Simulation summary

compound & space group & theory & result \\
\hline
Hf₃NbB₄ & Amm2, No. 38 & r2SCAN & B–B nearest-neighbor distance 1.87 Å; nearest-neighbour Nb–B distance 2.45 Å; nearest-neighbour Hf–B distance 2.49 Å \\
Sr₂SnSi₂ & Cmmm, No. 65 & r2SCAN & Si–Si nearest-neighbor distance 2.38 Å; nearest-neighbour Sn–Si distance 3.01 Å; nearest-neighbour Sr–Si distance 3.25 Å \\
IrAuZn₂ & Cmmm, No. 65 & r2SCAN & nearest-neighbour Au–Zn distance 2.67 Å; nearest-neighbour Ir–Zn distance 2.67 Å \\
NbIBr₃ & Immm, No. 71 & r2SCAN+rVV10 & nearest-neighbour Nb–Br distance 2.47 Å; nearest-neighbour Nb–I distance 2.91 Å \\
Ni₁₁In₅ & P2/m, No. 10 & r2SCAN & nearest-neighbour Ni–In distance 2.54 Å; Ni–Ni nearest-neighbor distance 2.56 Å \\
Ca₂NiC₂ & C2/c, No. 15 & r2SCAN & C–C nearest-neighbor distance 1.33 Å; nearest-neighbour Ni–C distance 1.81 Å; nearest-neighbour Ca–C distance 2.61 Å \\
Rb2SrZn2Se4 & C2/m & r2SCAN+rVV10 & nearest-neighbour Zn–Se distance 2.39 Å; nearest-neighbour Sr–Se distance 3.03 Å; nearest-neighbour Rb–Se distance 3.45 Å \\
Mg₄PdAg₃ & P4/mmm, No. 123 & r2SCAN & nearest-neighbour Mg–Pd distance 2.75 Å; nearest-neighbour Mg–Ag distance 2.86 Å \\